DFT results

RhPt3Pd2 [P4/mmm] by TPSS => average DOS within approximately ±0.2 eV of the Fermi level 1.871 states/eV per atom
Fe<sub>3</sub>MnSe<sub>4</sub> [P-42m, tetragonal] by PBEsol => average DOS within approximately ±0.2 eV of the Fermi level 1.077 states/eV per atom, spin polarisation near the Fermi level -35.61 %, max. atomic spin moment m<sub>s</sub> 2.292 μB
NbTa<sub>3</sub> [Cmcm, orthorhombic], +2.25% [001]/[100] shear strain by r2SCAN => average DOS within approximately ±0.2 eV of the Fermi level 1.254 states/eV per atom, E<sub>strained</sub> − E<sub>unstrained</sub> 1.925 meV per atom, shear component of the stress tensor 1.553 GPa
HfSnS3Se [Cm], -2.4% uniaxial strain along [010] by r2SCAN+D3(BJ) => average DOS within approximately ±0.2 eV of the Fermi level 0.078 states/eV per atom, E<sub>strained</sub> − E<sub>unstrained</sub> 5.795 meV per atom, axial stress under uniaxial loading (tensile positive) -3.065 GPa
Fe5RhPt2 [P3m1] by PBEsol => average DOS within approximately ±0.2 eV of the Fermi level 1.471 states/eV per atom, spin polarisation near the Fermi level -40.13 %, max. atomic spin moment m<sub>s</sub> 2.786 μB
Ge<sub>2</sub>Nb<sub>2</sub>SiTi<sub>3</sub>Zr [Amm2, orthorhombic] by vdW-DF-cx => average DOS within approximately ±0.2 eV of the Fermi level 0.353 states/eV per atom
MgCdCo2Te4 [I-4m2] by PBEsol => average DOS within approximately ±0.2 eV of the Fermi level 0.830 states/eV per atom, spin polarisation near the Fermi level -29.85 %, max. atomic spin moment m<sub>s</sub> 0.502 μB
CoNi<sub>4</sub> [I4/mmm, tetragonal] by PBEsol => average DOS within approximately ±0.2 eV of the Fermi level 1.327 states/eV per atom, spin polarisation near the Fermi level -75.73 %, max. atomic spin moment m<sub>s</sub> 1.664 μB, orbital magnetic moment of the most magnetic element 0.077 μB